We ran MACE-MPA-0 (machine-learned potential) on ordered Sn₀.₁Si₀.₄Ge₀.₅ in R3m, no. 160 (remark: without LO-TO splitting) and found that its top zone-centre optical mode is 317 cm^-1.

We ran DFT (PBE) on Li2TiMoO6 in R3 and found that its hole effective mass mh* harmonically averaged over directions is 2.121 m_0.